Computed values

| compound | space group | method | result |
|---|---|---|---|
| orthorhombic Fr₅HCl₄ | Immm, #71 | r²SCAN+rVV10 | hole mass (along b) 1.0 m_e; hole mass (along a) 5.9 m_e |
| Ca3UO6 | P21/c | DFT (r2SCAN) | hole mass (at 11° from [10−1]) 1.9 m_e; hole mass (along b) 2.3 m_e; hole mass (at 25° from [101]) 8.5 m_e |